DFT results

Compound & Symmetry & System & Method & Remark & Result \\
\hline
(100) tetragonal intermetallic Mg$_4$RhNi surface & #97 & 9.3 Å film & DFT-HSE06 & - & computed VBM–CBM gap 0.0 eV \\
monoclinic Na$_2$BiInSe$_4$ (sodium bismuth indium selenide) & #10 & Pb$_{Na}$ defect (site 2 of 2), 12.5% Pb & DFT-r2SCAN & - & a-axis length 7.189 Å; length of lattice vector b 4.110 Å; unit cell dimension c 7.422 Å; average nearest-neighbor distance at the 6-coordinate dopant site 3.011 Å; relative change in volume per atom 1.570 % \\
(110) chalcopyrite zinc tin nitride surface & - & 10.0 Å film & HSE12 & - & electron affinity 4.5 eV \\
monoclinic MoWS$_2$Se$_2$ & #10 & - & r2SCAN+D3(BJ) & - & V/N 19 Å³/atom \\
orthorhombic intermetallic La$_2$RhSn$_4$ & #38 & - & DFT-r2SCAN & - & formation energy -0.8 eV/atom \\
cubic Ti$_3$Zn$_3$N (titanium zinc nitride) & #227 & Co$_{Zn}$ defect (6-fold site), 1 in 12 & DFT-HSE06 & - & density of states within about 0.4 eV of the Fermi energy 0.521 states/eV per atom \\
(001) monoclinic intermetallic TiTa$_2$W$_2$Mo$_4$ surface & #12 & 13.4 Å film & PET-MAD-S 1.6 (machine-learned potential) & - & specific surface energy 2.9 J/m^2 \\
tetragonal AuGa$_2$Se$_4$ (gold gallium selenide) & #111 & - & r2SCAN+rVV10 & - & density of states within about 0.4 eV of the Fermi energy 0.431 states/eV per atom \\
HfZrSn & Pnma & neutral Sn vacancy, 24-atom cell & OFR2 & - & density of states within about 0.4 eV of the Fermi energy 0.938 states/eV per atom \\
monoclinic Al$_2$TaNbO$_8$ (aluminum tantalum niobium oxide) & #8 & N$_{O}$ defect (site 8 of 8), 4.17% N & DFT-r2SCAN & - & total spin moment per cell 1 μ_B; maximum spin magnetic moment on a single atom 0.586 μ_B \\
(101) tetragonal intermetallic YNi$_2$Cu$_4$ surface & #139 & 7.6 Å film & DFT (LDA) & doubtful: it includes the strain energy of another functional's geometry & specific surface energy 2.1 J/m^2 \\
tetragonal Sc$_4$AsS$_3$ & #139 & - & BEEF-vdW & doubtful: it includes the strain energy of another functional's geometry & formation energy -1.8 eV/atom \\